DFT results

LiVO4H2 (space group C2/c, #15)
functional: r²SCAN+rVV10
compression modulus: 54 GPa

K3Na3Bi7Te14 (potassium sodium bismuth telluride) (space group R-3, #148)
functional: r²SCAN+rVV10
compression modulus: 27 GPa

CsIrPtSi2 (cesium iridium platinum silicide) (space group I-4m2, #119)
functional: r2SCAN
compression modulus: 51 GPa

NiMnO3 (nickel manganese oxide) (space group C2/m, #12)
functional: r²SCAN+U
compression modulus: 129 GPa

CaIn2I4 (calcium indium iodide) (space group Pnma, #62)
functional: r2SCAN
compression modulus: 13 GPa

MnCu3P2 (manganese copper phosphide) (space group R-3m, #166)
functional: r2SCAN
compression modulus: 54 GPa

Mg3Nb6O11 (space group P-3m1)
functional: r2SCAN
compression modulus: 197 GPa

CaTh4(AsO4)6 (space group P1)
functional: r2SCAN
compression modulus: 57 GPa

Mg2TaN3 (magnesium tantalum nitride) (space group Cmcm, #63)
functional: r2SCAN
compression modulus: 158 GPa

SnTiMn2Li4O8 (space group P4_122, #91)
functional: r²SCAN+U
compression modulus: 103 GPa

NaU2Hf4P7 (space group P-6m2)
functional: r2SCAN
compression modulus: 88 GPa

Zn2Bi2Sb4Te4Se3S4 (space group P-3m1, #164)
functional: r²SCAN+rVV10
compression modulus: 36 GPa

ScHf8TiN12 (scandium hafnium titanium nitride) (space group P-1, #2)
functional: r2SCAN
compression modulus: 225 GPa

Na6SbAsO6 (space group Fmm2)
functional: r2SCAN
compression modulus: 47 GPa

Cu-Al-Sn compound Cu24Al7Sn (space group I4/mmm, #139)
functional: r2SCAN
compression modulus: 149 GPa

Li4Ho3ScTe8 (lithium holmium scandium telluride) (space group P3m1, #156)
functional: r²SCAN+rVV10
compression modulus: 33 GPa

Ta3Sc6C6S2Br (space group P-3m1, #164)
functional: r2SCAN
compression modulus: 165 GPa

LaTiGe3 (lanthanum titanium germanide) (space group P6_3/mmc, #194)
functional: r2SCAN
compression modulus: 97 GPa

gold(III) phosphate (space group P4/n, #85)
functional: r²SCAN+D4
compression modulus: 35 GPa

NaBiSe2 (space group Fd-3m)
functional: r²SCAN+rVV10
compression modulus: 42 GPa

VAg2CsSeS3 (space group Ama2, #40)
functional: r²SCAN+rVV10
compression modulus: 19 GPa

BiHf7O16 (bismuth hafnium oxide) (space group P1, #1)
functional: r2SCAN
compression modulus: 193 GPa

Sc3Mo2Tl2B8 (scandium molybdenum thallium boride) (space group P-6m2, #187)
functional: r2SCAN
compression modulus: 159 GPa

NdTm3S6 (neodymium thulium sulfide) (space group P2_1/m, #11)
functional: r2SCAN
compression modulus: 81 GPa